Calculations on a (100)-oriented MnP-type zirconium monotelluride surface (3.7 Å film) with DFT-PBE yield an average nearest-neighbor distance of 2.889 Å, a film thickness (nucleus to nucleus) of 3.431 Å and a shortest interatomic contact of 2.889 Å.
With DFT-PBE, we obtain for a (010)-oriented slab of WGeSi (about 8 Å thick ({001} on the underlying tetragonal axes), with C for the outermost Ge) an average nearest-neighbor distance of 2.304 Å, a geometric thickness (center to center of the outermost atoms) of 6.674 Å and a first-neighbor distance from a substitutional site to the film's host atoms of 1.909 Å.
Calculations on a (010)-oriented TiPdSi2 surface in P21/m, #11 (5.3 Å film) with DFT-PBEsol yield an average nearest-neighbor distance of 2.432 Å, a film thickness (nucleus to nucleus) of 4.103 Å and a shortest interatomic contact of 2.330 Å.
Calculations on a (001)-oriented rocksalt potassium chloride surface (12.5 Å film) with DFT-PBEsol yield an average nearest-neighbor distance of 3.100 Å and a film thickness (nucleus to nucleus) of 9.378 Å.
Calculations on a two-dimensional (2D) nanosheet of HfTaSe4 in P2/m, #10 (2 layers) with PBE+D3(BJ) yield an average nearest-neighbor distance of 2.616 Å, a geometric thickness (center to center of the outermost atoms) of 9.391 Å and an average interlayer spacing of 6.101 Å.
Calculations on the (110) surface of MnZnS2 in P4/mmm (4.9 Å film) with DFT (LDA) yield an average nearest-neighbor distance of 2.399 Å, a film thickness (nucleus to nucleus) of 2.822 Å and a shortest interatomic contact of 2.367 Å.
With DFT-PBE, we obtain for the (10-10) surface of δ′-NbN in P63/mmc (7.8 Å film) an average nearest-neighbor distance of 2.156 Å, a film thickness (nucleus to nucleus) of 6.448 Å and a shortest interatomic contact of 2.127 Å.
With DFT-PBE, we obtain for the (010) surface of TaTi2C3 in Immm (8.8 Å film) an average nearest-neighbor distance of 2.129 Å, a film thickness (nucleus to nucleus) of 6.672 Å and a shortest interatomic contact of 2.052 Å.
Calculations on the (010) surface plane of Ta2O5 (tantala) in Cmmm, #65 (6.6 Å film) with DFT-PBE yield an average nearest-neighbor distance of 1.941 Å, a film thickness (nucleus to nucleus) of 4.550 Å and a shortest interatomic contact of 1.893 Å.
With DFT-PBE, we obtain for a (010)-oriented AgTlSe surface in Pnma, #62 (4.7 Å film) an average nearest-neighbor distance of 2.728 Å, a film thickness (nucleus to nucleus) of 3.739 Å and a shortest interatomic contact of 2.589 Å.
With PBE+D3(BJ), we obtain for a two-dimensional (2D) nanosheet of β-indium monoselenide in P63/mmc, #194 (2 layers) an average nearest-neighbor distance of 2.662 Å, a geometric thickness (center to center of the outermost atoms) of 13.78 Å and an average interlayer spacing of 8.392 Å.
With DFT-PBEsol, we obtain for a (001)-oriented Pt2Mo-type VNi2 surface in Immm, #71 (11.3 Å film) an average nearest-neighbor distance of 2.474 Å, a film thickness (nucleus to nucleus) of 9.906 Å and a shortest interatomic contact of 2.472 Å.
Calculations on a (001)-oriented slab of Co2Pd (about 12 Å thick ({110} on the underlying cubic axes), with Mn for the outermost Co) with DFT-PBEsol yield an average nearest-neighbor distance of 2.505 Å, a geometric thickness (center to center of the outermost atoms) of 10.77 Å and a first-neighbor distance from a substitutional site to the film's host atoms of 2.569 Å.
Calculations on a (010)-oriented Nb2WMo surface in Cmmm, #65 (4.5 Å film) with DFT-PBEsol yield an average nearest-neighbor distance of 2.618 Å, a film thickness (nucleus to nucleus) of 2.278 Å and a shortest interatomic contact of 2.439 Å.
Calculations on a sheet of Cu2WS2Se2 in Fmm2 (1 layer) with PBE+D3(BJ) yield an average nearest-neighbor distance of 2.299 Å, a geometric thickness (center to center of the outermost atoms) of 2.741 Å, a lattice parameter a of 7.595 Å and a lattice constant b of 7.862 Å.
With DFT-PBE, we obtain for a (11-20)-oriented PtSeTe surface in P3m1, #156 (5.9 Å film) an average nearest-neighbor distance of 2.540 Å, a film thickness (nucleus to nucleus) of 3.692 Å and a shortest interatomic contact of 2.454 Å.
With DFT-PBEsol, we obtain for the (001) surface of IrPtSi2 in P21/m (6.0 Å film) an average nearest-neighbor distance of 2.381 Å, a film thickness (nucleus to nucleus) of 4.641 Å and a shortest interatomic contact of 2.380 Å.
With DFT-PBE, we obtain for a (110)-oriented alpha-tin monosulfide surface in Pnma, #62 (7.6 Å film) an average nearest-neighbor distance of 2.597 Å, a film thickness (nucleus to nucleus) of 6.481 Å and a shortest interatomic contact of 2.547 Å.
Calculations on a (11-20)-oriented InGaAs2 surface in P3m1, #156 (6.2 Å film) with DFT-PBEsol yield an average nearest-neighbor distance of 2.486 Å, a film thickness (nucleus to nucleus) of 4.753 Å and a shortest interatomic contact of 2.414 Å.
Calculations on a (10-10)-oriented Ti2CN surface in R-3m, #166 (3.5 Å film) with DFT-PBE yield an average nearest-neighbor distance of 1.991 Å, a film thickness (nucleus to nucleus) of 2.196 Å and a shortest interatomic contact of 1.956 Å.
Calculations on a (10-10)-oriented CdI2-type palladium ditelluride surface (7.1 Å film) with DFT-PBE yield an average nearest-neighbor distance of 2.671 Å, a film thickness (nucleus to nucleus) of 5.522 Å and a shortest interatomic contact of 2.668 Å.
With DFT-PBEsol, we obtain for a (010)-oriented h-TiAl2 surface (12.1 Å film) an average nearest-neighbor distance of 2.707 Å, a film thickness (nucleus to nucleus) of 10.26 Å and a shortest interatomic contact of 2.662 Å.
Calculations on a (100)-oriented CeAuSb2 surface in P4/nmm, #129 (6.6 Å film) with DFT-PBEsol yield an average nearest-neighbor distance of 2.922 Å, a film thickness (nucleus to nucleus) of 4.900 Å and a shortest interatomic contact of 2.738 Å.
Calculations on a (100)-oriented FeB-type titanium monosilicide surface in Pnma, #62 (6.5 Å film) with DFT-PBE yield an average nearest-neighbor distance of 2.447 Å, a film thickness (nucleus to nucleus) of 4.846 Å and a shortest interatomic contact of 2.381 Å.
Calculations on a two-dimensional (2D) nanosheet of Sn2WCrS8 in Pmm2, #25 (2 layers) with rev-vdW-DF2 yield an average nearest-neighbor distance of 2.299 Å, a geometric thickness (center to center of the outermost atoms) of 17.19 Å and an average interlayer spacing of 8.082 Å.
With DFT-PBE, we obtain for the (001) surface of wolframite-type MnMoO4 in P2/c (9.9 Å film) (remark: not the ground state) an average nearest-neighbor distance of 1.840 Å, a film thickness (nucleus to nucleus) of 9.679 Å and a shortest interatomic contact of 1.778 Å.
With DFT-PBE, we obtain for a (010)-oriented TiPtSiGe surface in Pmc21, #26 (19.6 Å film) an average nearest-neighbor distance of 2.511 Å, a film thickness (nucleus to nucleus) of 18.03 Å and a shortest interatomic contact of 2.369 Å.
With DFT-PBE, we obtain for the (010) surface of MnIrSi in Pnma (5.8 Å film) an average nearest-neighbor distance of 2.432 Å, a film thickness (nucleus to nucleus) of 4.114 Å and a shortest interatomic contact of 2.343 Å.
Calculations on a (11-20)-oriented PtAu surface in P-6m2, #187 (9.7 Å film) with DFT-PBEsol yield an average nearest-neighbor distance of 2.683 Å, a film thickness (nucleus to nucleus) of 8.499 Å and a shortest interatomic contact of 2.609 Å.
With DFT-PBEsol, we obtain for the (11-20) surface of HfWC in P3m1 (7.7 Å film) an average nearest-neighbor distance of 2.099 Å, a film thickness (nucleus to nucleus) of 6.275 Å and a shortest interatomic contact of 1.997 Å.
With rev-vdW-DF2, we obtain for a two-dimensional (2D) nanosheet of tetragonal iron(II) telluride (4 layers) an average nearest-neighbor distance of 2.561 Å, a geometric thickness (center to center of the outermost atoms) of 23.28 Å and an average interlayer spacing of 6.534 Å.
With DFT-PBEsol, we obtain for a (010)-oriented TaNbP2 surface in Pc, #7 (14.1 Å film) an average nearest-neighbor distance of 2.474 Å, a film thickness (nucleus to nucleus) of 13.09 Å and a shortest interatomic contact of 2.362 Å.